Computed values

When SnSeO (space group P3m1) is calculated with r2SCAN+D3(BJ), the volume per atom is 18.0 Å³/atom. When Al$_{7}$Sb$_{5}$As$_{2}$ (space group R3m) is calculated with PBEsol, the volume per atom is 27.5 Å³/atom.